Calculated properties

hydroxylated monoclinic HfO$_2$(001) surface (7.6 bridging OH/nm²), surface Hf atom (bonded to 6 O, and to Cl of the adsorbate; 1.1 Å below the adsorbate-free surface's top heavy atom) beside reacted HCl (split into Cl (on Hf) and H (on O)), at a coverage of 0.95/nm² by r2SCAN on r2SCAN+rVV10 geometries (remark: other products may be lower) => ground-state Bader charge of Hf 2.65 e, net Bader charge of the core-ionized hafnium atom, core-hole charge included 2.77 e